compound, symmetry, system, functional, remark, electron effective mass m* [m₀], measured
cubic BAs, F-43m, -, PBEsol, -, 0.29, -
Ruddlesden-Popper Sr2TiO4, I4/mmm, -1% biaxial strain in the (001) plane, PBE, doubtful, 0.60, -
wurtzite CdS, P63mc, at 4.5 GPa, r²SCAN, -, 0.15, "CdS (wurtzite, P63mc) at ambient pressure: electron mass = 0.21 m_e (300 K)"
antifluorite Li2Te, Fm-3m, "+2.4% uniaxial strain along [111], other dimensions held", PBEsol, -, 0.35, -
CaC2, I4/mmm, at 5 GPa, SCAN, -, 0.42, -
antifluorite Li2Se, -, +1.6% strain applied along the [001] axis, r²SCAN, -, 0.38, -
zinc-blende AlAs, F-43m, +1.6% biaxial strain in the (111) plane, PBE, -, 0.33, unstrained AlAs (F-43m): electron mass = 0.71 m_e (low temperature)
ordered AlP0.5As0.5, #115, -, PBE, -, 0.30, -
CuAu-ordered Ga0.5Al0.5N, -, -, MS2, -, 0.24, -
CsLaS2, #166, -, PBEsol, -, 0.55, -
zinc-blende ZnS, -, +1% strain applied along the [110] axis, PBEsol, -, 0.17, "unstrained ZnS (zincblende, F-43m): electron mass = 0.3 m_e (298 K)"
Ca2ZnN2, I4/mmm, -, PBE, -, 1.22, -
antifluorite Na2S, Fm-3m, at 8 GPa, GLLB-SC, -, 0.37, -
LiInO2, #141, -1% (001) biaxial strain, WC, -, 0.28, -
rock-salt BaS, #225, +1.5% (111) biaxial strain, GLLB-SC, -, 0.47, -
GaAs, -, -, WC, -, 0.02, electron mass = 0.07 m_e (band edge)
cubic CeO2, -, -, PBEsol, doubtful, 3.15, -
In2AlAs3, #44, cell parameters taken from In2AlP3, PBEsol, -, 0.07, -
ordered Ge0.25Si0.75, #156, -0.5% strain applied along the [0001] axis, r²SCAN, -, 0.28, -
InI, #63, pressurized to 4 GPa, PBEsol, -, 0.13, -
YScAlN3, #156, -, RPBE, -, 0.28, -
antifluorite Rb2S, Fm-3m, "+1.6% biaxial strain in the (001) plane, other dimensions held", PBEsol, -, 0.34, -
KO3Cl phase II, -, -, LDA, -, 1.08, -
IrF3, #167, -, PBE, doubtful, 7.60, -
MgO, -, -, PBE, -, 0.33, -
KYTe2, #166, -, LDA, -, 0.43, -
ordered SrSe0.25S0.75, #221, -, PBEsol, -, 0.39, -
vacancy-ordered double perovskite Cs2SnCl6, #225, pressurized to 1.5 GPa, LDA, -, 0.42, -
NaMgAs, #129, -2% (001) biaxial strain, LDA, -, 0.12, -
Sr2PBr, #166, -, LDA, -, 0.43, -
2H-LiNbS2, P63/mmc, at 6 GPa, TASK, -, 0.53, -
Li2CN2, #139, pressurized to 6 GPa, PBEsol, -, 0.69, -